Calculated properties

crystal, space group, case, theory, surface energy per unit area [J m-2]
(100) Mg2Rh2Al surface, P4/mbm, 9.4 Å thick, r²SCAN, 1.9
Sr2Sc2Bi2S, I4/mmm, "(100) surface, 12.2 Å film", r²SCAN, 0.6
(001) ZnSiO3 surface, Pnma, 9.6 Å thick, SevenNet-l3i5 (machine-learned potential), 1.0
(10-10) Mg2Ga surface, P-62m, 9.4 Å thick, r²SCAN, 0.7